Simulation summary

crystal	space group	theory	DOS within ~0.2 eV of E_F [states/eV per atom]
hexagonal LaCuPb	#186	DFT-r2SCAN	0.200
hexagonal Mg2RuIn	#194	DFT-HSE06	0.462